Computed values

When the initial uptake of bis(ethylcyclopentadienyl)ruthenium after the inhibitor aniline (100 Pa; a layer with a one-molecule gap in each cell wherever it stays) on OH-terminated Cu₂O(100) (5.6 bridging groups per nm², a model for native Cu oxide) relative to methyl-terminated amorphous SiO₂ (2.8 Si-CH₃ and 1.4 OH per nm², a model for SiOCH) (precursor pressure at the surface 10 Pa) is calculated with transition-state theory on rev-vdW-DF2//r2SCAN+rVV10 (no better than guessing on published processes) (remark: this method missed its lab check on sticking probabilities; first steps on ideal surfaces, not a film's selectivity; one patch of a glass that a learned potential made; the limits are for a further step that takes 1 s or no time; the slab may have a lower form; this approach missed its lab check on selectivity; uptake on SiOCH is rough; uptake on oxidised Cu is rough), the lower bound of log10 of the oxidized-Cu-to-SiOCH uptake-rate ratio at 150 °C is -0.4 and the upper limit of the base-10 logarithm of the uptake rate on oxidised copper relative to SiOCH at 150 °C is 2.6.